Calculated properties

Task: estimate the r2SCAN result for BaPdO2 [Cmcm] (300 K).
Answer: lattice thermal conductivity 7.1 W/(m K), isotopically pure lattice thermal conductivity 7.3 W/(m K), lattice thermal conductivity in 100 nm grains 4.9 W/(m K), lattice thermal diffusivity 3.9 mm²/s, isochoric heat capacity 1.84 MJ/(m³ K) and heat capacity weighted anharmonic linewidth percent of frequency 2.3

Q: What does r2SCAN+rVV10 give for PdPS [Pbcn] (600 K)?
A: The lattice thermal conductivity is 10 W/(m K), the isotopically pure lattice thermal conductivity is 10 W/(m K), the lattice thermal conductivity in 100 nm grains is 5.7 W/(m K), the lattice thermal diffusivity is 4.6 mm²/s, the isochoric heat capacity is 2.19 MJ/(m³ K) and the heat capacity weighted anharmonic linewidth percent of frequency is 1.4.

Task: estimate the r2SCAN result for SrCaPb [Pnma] (600 K).
Answer: lattice thermal conductivity 0.69 W/(m K), isotopically pure lattice thermal conductivity 0.69 W/(m K), lattice thermal conductivity in 100 nm grains 0.58 W/(m K), lattice thermal diffusivity 0.60 mm²/s, isochoric heat capacity 1.15 MJ/(m³ K) and heat capacity weighted anharmonic linewidth percent of frequency 3.6

Task: estimate the r2SCAN result for Ba5Ti2N6 [P-1] (300 K).
Answer: lattice thermal conductivity 1.3 W/(m K), isotopically pure lattice thermal conductivity 1.3 W/(m K), lattice thermal conductivity in 100 nm grains 1.1 W/(m K), lattice thermal diffusivity 0.73 mm²/s, isochoric heat capacity 1.74 MJ/(m³ K) and heat capacity weighted anharmonic linewidth percent of frequency 3.5